DFT results

crystal, symmetry, method, result
K2CuNbSe4, Fddd, r2SCAN meta-GGA, density 3.89 g/cm3; E_hull (compound itself excluded from the hull) 8 meV per atom
Ba2MnPoO6, Fm-3m, r2SCAN+U, E_hull (compound itself excluded from the hull) 25 meV per atom
AcBO3, Pnma, HSE06 hybrid DFT, theoretical bandgap energy 6.7 eV
LaRuAuP2, P4/nmm, r2SCAN meta-GGA, total magnetic moment per atom 0.0 μ_B/atom
LaCoC2H, Amm2, r2SCAN meta-GGA, total magnetic moment per atom 0.0 μ_B/atom
OsAl2, I4/mmm, r2SCAN meta-GGA, atomic volume 14 Å³/atom
Cs2NaTiCl6, Fm-3m, DFT (PBE), formation energy -1.9 eV atom⁻¹
CoFeF6, P2/m, HSE06 hybrid DFT, Heyd–Scuseria–Ernzerhof (HSE06) energy gap Eg 3.92 eV
Ba2ScTaSe6, P-3m1, r2SCAN+rVV10, atomic volume 27 Å³/atom
Ag2RuNbO6, C2, r2SCAN meta-GGA, E_hull (compound itself excluded from the hull) 34 meV per atom
bismuth manganite (BiMnO3), R-3, HSE06 hybrid DFT, formation energy -1.4 eV atom⁻¹
palladium dichloride (PdCl2), P42/mnm, r2SCAN+rVV10, total magnetic moment per atom 0.0 μ_B/atom